WP2 [C2/m], Sr substituting for W, 1 in 12 / r2SCAN+SOC / DOS within ~0.4 eV of EF 0.322 states/eV per atom
Ca2ScAg3 [P4/mmm], neutral interstitial Sc, 24-atom supercell / PBEsol / DOS within ~0.4 eV of EF 0.749 states/eV per atom